1. β-Si3N4(0001) with a mixed termination of 6.0 NH2 nm⁻² and 6.0 NH nm⁻², etch step (*N)2(*NH)Sn(NH2) + HCl(g) → (*N)2(*NH)SnCl + NH3(g) (HCl replacing NH2; Sn in place of the reacting Si atom), 1.50 nm² supercell: RPBE//r2SCAN+rVV10 (remark: not checked against measurements) ΣE(isolated products) − ΣE(isolated reactants) -1.02 eV, adsorbed product complex energy with respect to the isolated reactants -0.57 eV, desorption energy of the gas-phase product -0.44 eV
2. alpha-cristobalite SiO2 (101) surface, single silanol coverage 4.9 /nm², reaction O-H* + Sb(NMe2)3 → O-Sb(NMe2)2* + HNMe2 (first ligand exchange), surface cell area 1.63 nm²: r2SCAN+rVV10 d(Sb-O) of the new bond, product 1.97 Å
3. tetragonal Nb4N3 (I4/mmm, #139), tin diffusing by the vacancy mechanism, substitutional on the Nb site, paired with a Nb vacancy, chemical potentials limited by the elemental phases or spontaneous vacancy formation, competing compounds neglected: RPBE on r2SCAN geometries (remark: the same calculation in r2SCAN missed its lab check; diffusion in real samples may be far faster) Q with thermal equilibrium vacancies (Nb-rich limit) 4.20 eV, Q with thermal equilibrium vacancies (N-rich limit) 2.83 eV
4. fluorinated m-HfO2(-111) slab with 18.3 F atoms per nm² of surface, F atom (bonded to Mo; F-Mo 1.82 Å; one of 4 alike) of intact adsorbed MoF6, adsorbed at an areal density of 0.76/nm²: r2SCAN ΔSCF on r2SCAN+rVV10 geometries (remark: not checked against measurements; the surface is metastable, as it has a lower form; a bond of the surface opens) initial-state contribution to the F 1s core-level shift relative to F bonded to Mo in gas-phase MoF6 1.12 eV
5. reaction of Ta(CH3O)5 with N2H4 to form Ta(NH2NH)(CH3O)4 and CH3OH in the gas phase: r2SCAN-D4//ωB97X-D3(BJ) (remark: the same calculation in ωB97M-V missed its lab check on transition metals' reaction enthalpies) enthalpy of reaction at 298 K 32.4 kJ mol⁻¹
6. β-Ga2O3 (C2/m), Fe on Ga's site next to S on O's site, in its lowest form at each charge: r²SCAN (remark: not checked against measurements) V_rel (q = 0) 12.8 Å^3
7. α-Al2O3, arsenic-on-oxygen substitution (As_{O}), net spin moment: 1 μB for charge 0, 0 μB for charge -1: HISS (remark: such values missed their lab check) vertical emission energy for radiative electron capture at charge state 0 2.92 eV, optical ionization energy (vertical) for electron detrapping from charge -1 5.38 eV, E_em for hole capture at q = -1 (vertical, if radiative) 4.07 eV, vertical photoionization energy for hole emission from charge state 0 6.53 eV
8. polar dissociation of an isolated TaF5(PH3) molecule to TaF4(PH3)⁺ and F⁻ by electron impact: CCSD(T)//ωB97X-D3(BJ) (remark: not checked against measurements) E_th (thermochemical, 0 K) 9.48 eV